First-principles data

Task: estimate the r²SCAN result for an unsupported Ø 0.58 nm nanowire with [100] axial orientation, made of cubic ruthenium aluminide [Pm-3m] (6 atoms per repeat, as Al3Ru3) (remark: magnetic here, unlike the bulk, perhaps spuriously).
Answer: N(E_F) 0.658 states/(eV atom)